Task: estimate the PBEsol+D3(BJ) result for the (111) facet of cuprite (Cu2O) (4.9 Å film) (remark: doubtful: it includes the strain energy of another functional's geometry).
Answer: surface energy γ 1.33 J m-2